DFT results

When CdBrF (space group Pnma) is calculated with r²SCAN, the ΔHf is -1.7 eV/atom.
We ran r²SCAN on CaAuBi (space group F-43m) and found that its ΔHf is -0.8 eV/atom.
When B2 CaPd (wavelength: 250, thickness: 10) is calculated with GGA-PBE, the C*ab is 13, the solar-weighted absorptance of a planar surface is 33 %, the luminous transmittance T_lum at a film thickness of 10 nm is 51 % and the energy width of the hyperbolic regime is 0.00 eV.
When Ti4MoC4N (space group R-3m) is calculated with r²SCAN, the volume per atom is 10 Å³ per atom.
We ran HSE06 with spin-orbit coupling on MoTeSe (space group P63mc) and found that its HSE06 direct–fundamental gap difference including SOC is 0.46 eV and its decrease in the HSE06 bandgap on including SOC is 0.02 eV.
When antimony(III) fluoride (space group R-3) is calculated with r2SCAN+rVV10, the net magnetic moment μ is 0.0 Bohr magnetons per atom.
We ran r²SCAN on Li2BeSiS4 (space group I-42m) and found that its ΔHf is -1.2 eV/atom.
We ran r²SCAN on BaNd2PtO5 (space group P4/mbm) and found that its D_calc is 8.52 g/cc and its decomposition energy (negative if stable) is -43 meV atom⁻¹.